{"compound": "amorphous 65Al₂O₃-21La₂O₃-14B₂O₃ (mol%)", "method": "r²SCAN+rVV10", "remark": "a learned potential made the glass", "density ρ [g/cc]": 3.888, "Young's modulus of elasticity [GPa]": 96.3, "average coordination number of the cations": 4.83, "average bond length d_avg [angstrom]": 1.993, "ΔEf [eV per atom]": -3.26}
{"compound": "amorphous Hf₀.₆₂La₀.₂₅Zr₀.₁₃O₁.₁₂N₀.₅₀₃", "method": "r2SCAN meta-GGA", "remark": "a learned potential made the glass", "dielectric constant κ (static)": 23.3}
{"compound": "amorphous 83SiO₂–17P₂O₅ (mol%)", "method": "r2SCAN meta-GGA", "remark": "a learned potential made the glass", "dielectric constant κ (static)": 4.25}
{"compound": "amorphous 60.2ZrO₂–20.5Al₂O₃–19.3HfO₂ (mol%)", "method": "r2SCAN meta-GGA", "remark": "a learned potential made the glass", "dielectric constant κ (static)": 18.7}
{"compound": "amorphous 62.5SiO₂–13.6B₂O₃–23.9TiO₂ (mol%)", "method": "r2SCAN meta-GGA", "remark": "a learned potential made the glass", "dielectric constant κ (static)": 5.10}
{"compound": "amorphous Zr₀.₅₈La₀.₄₂O₀.₈₅₈N₀.₆₂₁", "method": "r2SCAN meta-GGA", "remark": "a learned potential made the glass", "dielectric constant κ (static)": 27.3}
{"compound": "amorphous 32.5La₂O₃–25.6Al₂O₃–29.1HfO₂–12.8Nb₂O₅ (mol%)", "method": "r²SCAN+rVV10", "remark": "a learned potential made the glass", "density ρ [g/cc]": 5.897, "Young's modulus of elasticity [GPa]": 97.1, "average coordination number of the cations": 6.07, "average bond length d_avg [angstrom]": 2.209, "ΔEf [eV per atom]": -3.49}
{"compound": "amorphous 58.6ZnO–25.1HfO₂–11.5ZrO₂–4.7In₂O₃ (mol%)", "method": "r²SCAN+rVV10", "remark": "a learned potential made the glass", "density ρ [g/cc]": 6.715, "Young's modulus of elasticity [GPa]": 104, "average coordination number of the cations": 5.00, "average bond length d_avg [angstrom]": 2.049, "ΔEf [eV per atom]": -2.49}
{"compound": "amorphous 81.7SiO₂–18.3Y₂O₃ (mol%)", "method": "r2SCAN meta-GGA", "remark": "a learned potential made the glass", "dielectric constant κ (static)": 7.81}
{"compound": "amorphous In54Hf27Al19 oxide", "method": "r²SCAN+rVV10", "remark": "a learned potential made the glass", "density ρ [g/cc]": 7.051, "Young's modulus of elasticity [GPa]": 120, "average coordination number of the cations": 5.64, "average bond length d_avg [angstrom]": 2.090, "ΔEf [eV per atom]": -2.62}
{"compound": "Co₇₂P₂₀Ta₈ glass", "method": "r2SCAN meta-GGA", "remark": "a learned potential made the glass", "density ρ [g/cc]": 9.230, "⟨CN⟩": 11.9, "average bond length d_avg [angstrom]": 2.511, "ΔEf [eV per atom]": -0.155}
{"compound": "amorphous 73.7SnO₂–11.7Ga₂O₃–14.5ZnO (mol%)", "method": "r²SCAN+rVV10", "remark": "a learned potential made the glass", "density ρ [g/cc]": 6.283, "Young's modulus of elasticity [GPa]": 131, "average coordination number of the cations": 5.48, "average bond length d_avg [angstrom]": 2.030, "ΔEf [eV per atom]": -1.77}